Calculated properties

According to rVV10, ordered ZrSe1.5Te0.5 (P-6m2, hexagonal) (remark: without LO-TO splitting) has a top optical phonon of 237 cm-1.
According to GGA-PBEsol, roquesite (CuInS2) (-2% (100) biaxial strain) has a lowest optical phonon at the zone centre (negative if imaginary) of 68.67 cm⁻¹.
According to GGA-PBEsol, B2 TiRu (Pm-3m) has an elastic constant C44 of 93.81 GPa, a Poisson's ratio (Hill average) of 0.286, a longitudinal speed of sound in a polycrystal of 6.684 km/s, a transverse speed of sound in a polycrystal of 3.658 km/s and an elastic Debye temperature of 502.5 K.
According to PET-OMat-S (machine-learned potential), Zr4PdAu (P4/mmm) has a shear modulus (Hill average) of 39.30 GPa, a Young's modulus (Hill average) of 105.8 GPa, an elastic constant C11 of 172.7 GPa, an elastic constant C12 of 75.87 GPa, an elastic constant C13 of 102.8 GPa and an elastic constant C33 of 124.7 GPa.
According to GGA-PBEsol, MnPdPt2O6 (Cmmm, orthorhombic) (remark: not the ground state) has a net moment of 0.5 μB/atom.
According to r2SCAN+SOC, Lu2In (P63/mmc, hexagonal) has a density of states within about 0.2 eV of the Fermi level of 1.022 states/eV per atom.
At the MS0 level, Ba2RuZnN (P4/mmm, tetragonal) shows a volume of 25 Å³/atom.
At the HSE level, ordered In0.75Ga0.25P0.5As0.5 (Amm2, orthorhombic) ([100]–[010] shear strain: +2.25%) (remark: doubtful: the differences between the cells may be largely numerical noise or rounding; without LO-TO splitting) shows a top optical phonon of 332 cm-1.
At the GGA-PBEsol level, ordered MgS0.5Se0.25Te0.25 (Amm2, orthorhombic) shows a transverse speed of sound in a polycrystal of 2.265 km/s and an elastic Debye temperature of 256.6 K.
At the GGA-PBEsol level, SrPtNi (Imma, orthorhombic) shows a density of states within about 0.4 eV of the Fermi level of 0.689 states/eV per atom.
According to r²SCAN, ordered TaGe0.25Sn0.75 (P-43m, cubic) has an energy of formation of 1.4 eV/atom.
According to r²SCAN, SrGaP (P3m1, trigonal) has an energy of formation of -0.8 eV/atom.
At the Hartree-Fock level, MgGeTe2 (R-3m) shows a computed band gap of 4.9 eV.
At the GGA-PBEsol level, ordered AlP0.8Sb0.2 (Imm2, orthorhombic) shows a volume of 22 Å³/atom.
According to MS0, HfAu2Zn (Fm-3m, cubic) has a volume of 17 Å³/atom.
At the r²SCAN level, Ti3Fe2Ga3 (P-62m, hexagonal) shows a density of states within about 0.4 eV of the Fermi level of 0.671 states/eV per atom and a highest zone-centre vibration of the computed cell of 284.7 cm⁻¹.
At the r²SCAN level, ScTa5 (P-62m) shows an energy of formation of 0.3 eV/atom.
At the GGA-PBEsol level, Rb2SCl6 (Fm-3m, cubic) ([111] axis strained by +1%, remaining dimensions unchanged) (remark: without LO-TO splitting) shows a top optical phonon of 351 cm-1.
At the GGA-PBEsol level, wurtzite BeSe (P63mc, hexagonal) shows a highest zone-centre vibration of the computed cell of 568.0 cm⁻¹.
At the WC level, ordered Sr0.5Ca0.5S (P4/mmm, tetragonal) shows a computed smallest direct gap of 2.258 eV.
According to GGA-PBEsol, ordered TiTa0.5Nb0.5Cu4 (C2/m, monoclinic) (-2% (010) biaxial strain) has a volume of 13 Å³/atom.
According to r²SCAN, ordered BeZn0.75Cd0.25Se2 (P1, triclinic) has a static permittivity of 9.
According to DFT-LDA, Sr3YO (Pm-3m, cubic) has a volume of 29 Å³/atom.
At the r²SCAN level, CsZn2BO3Cl2 (R32, rhombohedral) shows a mean electronic relative permittivity of 2.421, a long-wavelength refractive index (mean over directions) of 1.556 and a birefringence (extraordinary less ordinary index) of 0.002.